compound, space group, case, method, total spin population on the Al atoms [electrons], total spin population on the H atoms [electrons], total spin population on the O atoms [electrons]
α-Al2O3, R-3c, "vacancy of Al next to interstitial H, charge -1, spin 1/2, about C1 symmetry", PBEsol on HSE06 geometries, 0.00, 0.00, 1.00